DFT results

* TlTe2O6 (Fd-3m): r²SCAN L* 21, CIELAB red-green coordinate a* 34, color parameter b* -14, C*_ab 36
* CaNi5 (#74): r²SCAN L* 82, CIELAB red-green coordinate a* -1, color parameter b* 6, C*_ab 6
* Zr4Co3In16 (#123): r²SCAN L* 77, CIELAB red-green coordinate a* 1, color parameter b* -2, C*_ab 2
* Y2Mg3Ag2 (C2/m): r²SCAN L* 83, CIELAB red-green coordinate a* 1, color parameter b* 3, C*_ab 3